Zn3SSe2(11-20) surface (P3m1), slab thickness = 8.0 Å
functional: DFT-PBE
surface formation energy: 0.3 J/m²

nickel monoaluminide(001) surface (P213), slab thickness = 6.9 Å
functional: DFT-PBE
surface formation energy: 1.8 J/m²

VTiSi4(010) surface (Amm2), slab thickness = 5.2 Å
functional: MACE-MPA-0 (machine-learned potential)
surface formation energy: 1.9 J/m²

AgNaClBr(11-20) surface (R3m), slab thickness = 6.2 Å
functional: PET-OMat-S (machine-learned potential)
surface formation energy: 0.2 J/m²

β-silicon nitride(0001) surface, slab thickness = 4.4 Å
functional: SevenNet-l3i5 (machine-learned potential)
surface formation energy: 2.8 J/m²
expt.: Si3N4 (phase not stated): mean surface energy = 1.8 J/m² (powder, clean, not oxidised)

ordered Mg0.6Zn0.4O(001) surface (Immm), slab thickness = 22.7 Å
functional: rigid-ion Morse (force field)
surface formation energy: 2.0 J/m²

ilmenite nickel titanate(0001) surface, slab thickness = 13.6 Å
functional: DFT-PBEsol
surface formation energy: 1.5 J/m²

NaNbO3 (R3c), (11-20) surface, 5.5 Å film
functional: MACE-MPA-0 (machine-learned potential)
surface formation energy: 0.7 J/m²